First-principles data

1. Si(111), with one H on each top Si atom, one impact of a neutral 50 eV Ar atom, incident along the normal, aimed at a point 0.1 Å from the highest Si atom, on a line that passes 0.10 Å from H 1.5 Å above the top and 0.10 Å from Si at the top, slab at 0 K: r2SCAN+rVV10 on r2SCAN geometries (remark: not checked against measurements; the slab is thin for this impact; one trajectory, not a mean) E(relaxed slab) + E(departed species at rest) − E(initial slab) − E(free projectile) 9.93 eV
2. m-HfO2(-111) fluorinated to 18.3 F atoms/nm², one impact of a neutral 5 eV O atom, perpendicular incidence, path 1.14 Å from F lying 1.0 Å above the top and 1.30 Å from Hf lying 0.5 Å below the top, slab temperature 0 K: r2SCAN meta-GGA (remark: not checked against measurements; one trajectory, not a mean) irreversible energy change: relaxed slab with the O and all ejecta at rest, over the untouched slab and the free projectile -1.24 eV
3. NH2/NH-bearing β-Si3N4(0001) (6.0 and 6.0 per nm² respectively) after 6.0 exchanges per nm² of NH2 for Cl, one impact of a neutral 50 eV Ar atom, perpendicular incidence, target point 0.1 Å from the highest Si, line 1.00 Å from Cl lying 1.7 Å above the top and 0.10 Å from Si lying 0.1 Å below the top, substrate at 0 K: r2SCAN meta-GGA (remark: not checked against measurements; an atom too slow to escape was removed all the same; one trajectory, not a mean) E(relaxed slab) + E(departed species at rest) − E(initial slab) − E(free projectile) 9.62 eV